Sn at the Σ3(112)[11̄0] symmetric tilt GB in fcc Ir, substitutional at Ir site, 1.38 solute atoms/nm² by LAK + Landauer transport (remark: the same calculation in r2SCAN missed its lab check on pure metals' clean boundaries; may not be converged) => RA_doped − RA_clean 0.075 fΩ m², area-normalized resistance 0.678 fΩ m², mean electron reflectivity 57.1 %, Landauer conductance divided by cross-sectional area 0.8416 ×10¹⁵ S/m²
B at the Σ11 (332)[1-10] symmetric tilt grain boundary in bcc W, interstitial, 1.06 solute atoms per nm² by PBEsol + spin-orbit coupling + Landauer transport (remark: the same calculation in r2SCAN missed its lab check on pure metals' clean boundaries; the functionals differ widely on the added resistance; may not be converged) => RA_doped − RA_clean -0.19 fΩ m², area-normalized resistance 1.77 fΩ m², mean electron reflectivity 58.3 %, Landauer conductance divided by cross-sectional area 0.3284 ×10¹⁵ S/m²
Zn at the Σ11 (332)[1-10] symmetric tilt grain boundary in bcc Mo, substituting for Mo, 4.3 solute atoms per nm² by r2SCAN + Landauer transport (remark: this method missed its lab check on pure metals' clean boundaries; may not be converged) => RA_doped − RA_clean -0.067 fΩ m², area-normalized resistance 0.847 fΩ m², mean electron reflectivity 50.5 %, Landauer conductance divided by cross-sectional area 0.5961 ×10¹⁵ S/m²